crystal, space group, system, method, remark, result
Al5Mo, R-3c, Al on Mo's site paired with one Mo vacancy, RPBE, the same calculation in r2SCAN missed its lab check on diffusion in compounds, effective formation energy (stoichiometric crystal at 300 °C) 1.69 eV
Hf, P63/mmc, P solute atom at an Hf lattice site near the I2 SF on (0001), RPBE on r²SCAN geometries, not checked against measurements, "segregation energy (on the site nearest the fault plane, negative if bound) -0.385 eV"
gaseous C2HF5, -, name: pentafluoroethane, ωB97X-D3(BJ), -, zero-point energy 1.034 eV; lowest harmonic wavenumber 73 cm-1; highest harmonic wavenumber 3124 cm-1
Al(CH3CH(CH2)CH3)2* → Al(CH3CH(CH2)CH3)* + CH3CH(CH2)CH3* on the Al/Ni-terminated NiAl(110) surface, -, -, RPBE//rev-vdW-DF2, the saddle has no imaginary mode on a rigid slab, activation barrier from the adsorbed reactant 0.57 eV